First-principles data

With r2SCAN+rVV10, we obtain for perovskite BaTiO3 with 1 Ga for Ti and 1 interstitial H in 8 formula units (lowest arrangement found, stress-free, space group P1) (remark: not checked against measurements) an average Ba bond length of 2.832 Å, a minimum Ba bond distance d_min of 2.703 Å, a CN_eff(Ba) of 11.8, a largest deviation of Ba from its ideal lattice site of 0.18 Å, an average Ti bond length of 1.952 Å and a minimum Ti bond distance d_min of 1.842 Å.
With r2SCAN+rVV10, we obtain for perovskite (BaZrO3)_8 containing 1 Zr-site Ga and 1 O-site F (most stable of the configurations tested, unstressed, P4 space group) (remark: not checked against measurements) an average Ba bond length of 2.944 Å, a minimum Ba bond distance d_min of 2.859 Å, a CN_eff(Ba) of 11.9, a largest deviation of Ba from its ideal lattice site of 0.06 Å, an average Zr bond length of 2.091 Å and a minimum Zr bond distance d_min of 1.984 Å.